DFT results

According to PBE, Ti2CrAl5 [I4/mmm] has a density of 3.81 g/cm³, an energy above competing phases of 64 meV/atom, a cohesive energy of 4.28 eV/atom and a states at Fermi level of 0.56 per eV per atom. According to r2SCAN, YTiGe [P4/nmm] has a density of 5.50 g/cm³, an energy above competing phases of -52 meV/atom, a cohesive energy of 5.04 eV/atom and a states at Fermi level of 0.37 per eV per atom. According to r2SCAN, intermetallic CoNiBe2 [No. 216] has a density of 5.98 g/cm³, an energy above competing phases of 270 meV/atom, a cohesive energy of 4.33 eV/atom and a states at Fermi level of 0.81 per eV per atom. At the r2SCAN level, NaYF4 [P3] shows a density of 4.33 g/cm³ and a cohesive energy of 5.46 eV/atom. When NaYF4 (β, fluorite structure, Fm-3m) is measured, the density is 3.87 g/cm³ (298 K). At the r2SCAN level, intermetallic MgPb5 [No. 63] shows a density of 7.58 g/cm³, an energy above competing phases of 188 meV/atom, a cohesive energy of 2.49 eV/atom and a states at Fermi level of 0.30 per eV per atom. According to r2SCAN, Li3AlF6 [R3] has a density of 2.93 g/cm³, an energy above competing phases of -22 meV/atom and a cohesive energy of 4.83 eV/atom. At the r2SCAN+U level, the calcium vanadium oxide Ca2VO4 [No. 2] shows a density of 3.86 g/cm³ and an energy above competing phases of 13 meV/atom. At the r2SCAN level, intermetallic CaCuGa [No. 62] shows a density of 4.97 g/cm³, an energy above competing phases of -3 meV/atom, a cohesive energy of 3.32 eV/atom and a states at Fermi level of 0.41 per eV per atom. At the r2SCAN level, BaAl2O4 [P6322] shows a density of 4.06 g/cm³, an energy above competing phases of -20 meV/atom and a cohesive energy of 6.26 eV/atom. Measurements on BaAl2O4 (P63) find a density of 3.99 g/cm³. At the r2SCAN level, the thallium silver fluoride TlAgF6 [No. 128] shows a density of 6.49 g/cm³, an energy above competing phases of 25 meV/atom and a cohesive energy of 2.84 eV/atom. At the PBE level, the sodium silver sulfide Na3AgS2 [No. 72] shows a density of 2.81 g/cm³, an energy above competing phases of -42 meV/atom and a cohesive energy of 2.87 eV/atom. At the r2SCAN level, LiBC3 [No. 51] shows a density of 2.07 g/cm³, an energy above competing phases of 44 meV/atom, a cohesive energy of 6.35 eV/atom and a states at Fermi level of 0.031 per eV per atom. At the r2SCAN level, KAgF4 [I4/mcm] shows a density of 3.75 g/cm³ and a cohesive energy of 3.13 eV/atom. As measured, it has a density of 3.81 g/cm³ (KBrF4 type, powder, X-ray density). According to vdW-DF-cx, Mg(OH)2 [No. 31] has a density of 2.23 g/cm³ and an energy above competing phases of 67 meV/atom. When Mg(OH)2 (brucite, P-3m1) is measured, the density is 2.39 g/cm³ (from specific gravity). According to r2SCAN, intermetallic YScAl3 [No. 59] has a density of 3.29 g/cm³, an energy above competing phases of 258 meV/atom, a cohesive energy of 4.06 eV/atom and a states at Fermi level of 0.63 per eV per atom. According to r2SCAN, the barium bismuth oxide Ba2Bi2O7 [No. 74] has a density of 7.39 g/cm³, an energy above competing phases of -15 meV/atom and a cohesive energy of 4.42 eV/atom. At the r2SCAN+rVV10 level, orthorhombic ZnSnN2 [No. 33] shows a density of 6.59 g/cm³, an energy above competing phases of -107 meV/atom and a cohesive energy of 3.84 eV/atom. At the r2SCAN+U level, Mo2HF7 [No. 109] shows a density of 3.22 g/cm³ and an energy above competing phases of 46 meV/atom. According to r2SCAN, LaEuO3 [P3m1] has a density of 7.31 g/cm³, an energy above competing phases of 30 meV/atom and a cohesive energy of 6.31 eV/atom. According to r2SCAN+U, Ba2NiPoO6 [No. 225] has a density of 7.51 g/cm³ and an energy above competing phases of -28 meV/atom. At the r2SCAN+U level, the cadmium chromium oxide CdCrO3 [No. 62] shows a density of 6.80 g/cm³ and an energy above competing phases of 107 meV/atom. At the r2SCAN level, the yttrium copper oxide Y2Cu2O5 [No. 141] shows a density of 5.29 g/cm³, an energy above competing phases of 265 meV/atom and a cohesive energy of 5.58 eV/atom. At the r2SCAN level, Bi2Mg2Si2O9 [Pbam] shows a density of 5.84 g/cm³, an energy above competing phases of 37 meV/atom and a cohesive energy of 5.32 eV/atom. At the r2SCAN level, the calcium osmium oxide CaOs2O6 [No. 155] shows a density of 7.91 g/cm³, an energy above competing phases of 66 meV/atom and a cohesive energy of 5.52 eV/atom.